First-principles data

Compound, Symmetry, Method, Bulk modulus [GPa]
BaBiPO6, No. 149, MACE-MPA-0 (machine-learned potential), 83